Calculated properties

Formula & Space group & Theory & a [Å] & c-axis length [Å] \\
\hline
MgPt2Al & I4/mmm & r²SCAN & 4.094 & 7.042 \\